Simulation summary

Ru2TiSi in Fm-3m
functional: r²SCAN shifted to the HSE06 gap
long-wavelength refractive index: 4.68
high-frequency dielectric constant: 21.9
refractive index at 589 nm: 5.87
threshold energy for direct absorption of 1 per micrometer: 1.25 eV
theoretical energy difference ΔE (absorption onset minus band gap): 0.52 eV
threshold energy for direct absorption of 10 per micrometer: 2.02 eV

Ga3AuPt4Y2 in P-4m2, No. 115
functional: DFT-r2SCAN
DOS at the Fermi level (SOC included): 0.40 per eV per atom

Sc4Mn3LaO12 in Im-3, No. 204
functional: r²SCAN+U
energy separation to the next valence band of the same spin: 0.00 eV

AgMnTi2 in P4/mmm, No. 123
functional: DFT-r2SCAN
Drude plasma energy ħΩ_p: 3.89 eV
root-mean-square Fermi velocity: 3.67 ×10⁵ m/s
resistivity–mean free path product (ρλ): 13.1 ×10⁻¹⁶ Ω m²
lowest plasma frequency ωp: 3.45 eV
Drude plasma energy (maximum over directions): 4.08 eV
product of bulk resistivity and mean free path (ρ0λ) along the optimal axis: 12.1 ×10⁻¹⁶ Ω m²

Zn4Au2Rh in I4/mmm, No. 139
functional: DFT-r2SCAN
bulk modulus B0: 120 GPa

AlIn2Sc9 in P4/mmm, No. 123
functional: DFT-r2SCAN
mean Bader atomic volume of scandium: 16.4 Å³
mean Bader atomic volume of indium: 40.1 Å³
mean Bader atomic volume of aluminum: 37.5 Å³

Mg2Pd2Zn15 in R-3m
functional: DFT-r2SCAN
resistivity–mean free path product along the worst axis: 18.8 ×10⁻¹⁶ Ω m²

ZrHfSi2 in Pmn21, No. 31
functional: DFT-r2SCAN
elastic constant C44: 102 GPa
elastic constant C55: 85.0 GPa
elastic constant C66: 149 GPa

Ba3Sn2O7 in Cmmm
functional: r²SCAN+rVV10
conduction-band effective mass along a: 0.32 m₀
conduction-band effective mass along c: 0.34 m₀
electron mass parallel to the b-axis: 0.38 m₀

PuKO3Cl in Cmcm, No. 63
functional: r²SCAN+U
minimum plutonium–oxygen bond distance d_min: 1.78 Å
minimum potassium–oxygen bond distance d_min: 2.79 Å
minimum chlorine–oxygen bond distance d_min: 2.95 Å

Ag4AsSe5 in I4, No. 79
functional: DFT-r2SCAN
density of electronic states at εF: 0.53 per eV per atom

Gd4EuN5 in I4/mmm, No. 139
functional: DFT-r2SCAN
magnetic polarization J: 2.56 T
DOS spin polarization at EF: 100 %

Mn2MgRb3F9 in P-3m1, No. 164
functional: r²SCAN+U shifted to the HSE06 gap
long-wavelength refractive index: 1.49
high-frequency dielectric constant: 2.22
refractive index at 589 nm: 1.50
Δn(λ → ∞): 0.001
Δn at 589 nm: 0.001
Vd: 91

Sr2Ba2Sb3 in C2/m, No. 12
functional: DFT-HSE06
theoretical smallest direct band-gap energy Eg,dir: 1.25 eV
theoretical SOC-corrected band gap: 1.11 eV
theoretical smallest direct gap including spin–orbit coupling (SOC): 1.16 eV

RhY4Te3 in P2/c, No. 13
functional: r²SCAN+rVV10
Y 4d projected DOS at the Fermi level (states/eV per Y atom): 0.83
Rh 4d projected DOS at the Fermi level (states/eV per Rh atom): 0.14
Te 5s projected DOS at the Fermi level (states/eV per Te atom): 0.006
Te 5p projected DOS at the Fermi level (states/eV per Te atom): 0.084

sodium trihydrogen selenite in P21/c, No. 14
functional: DFT-HSE06
theoretical smallest direct band-gap energy Eg,dir: 5.78 eV
theoretical SOC-corrected band gap: 5.73 eV
measured: optical gap = 4.9 eV (single crystal, 298 K, approximate value, optical absorption edge)